We ran DFT-r2SCAN on KTiIO6 in No. 149 and found that its E_form is -1.7 eV atom⁻¹.
We ran r²SCAN+rVV10 on BaGa2GeS6 (BGGS) in No. 1 and found that its volume is 23 Å3/atom.
We ran DFT-r2SCAN on the (001) surface of ThTc2Si2 in I4/mmm (slab: large) and found that its E_ads(H) from r2SCAN is -0.39 eV, its E_ads(S) from r2SCAN is -2.01 eV and its difference in adsorption energies (H minus S) at the r²SCAN level is 1.62 eV.
When Ti6C3N2H in No. 12 is calculated with DFT-r2SCAN, the E_form is -1.3 eV atom⁻¹.
We ran DFT-r2SCAN on the (101) surface plane of Ba3Dy2O6 in No. 139 and found that its E_surf is 0.7 J m-2.
When PrPO4 (praseodymium(III) phosphate) in No. 141 is calculated with DFT-r2SCAN, the crystallographic density Dx is 4.87 g/cm³ and the decomposition energy ΔEd (compound minus competing phases) is 31 meV/atom.
We ran r²SCAN+rVV10 on HgGeSe in No. 44 and found that its shear modulus of elasticity is 12 GPa and its E-modulus is 34 GPa.
When the (100) surface plane of TiNb2 in No. 12 is calculated with DFT-r2SCAN, the E_surf is 2.0 J m-2.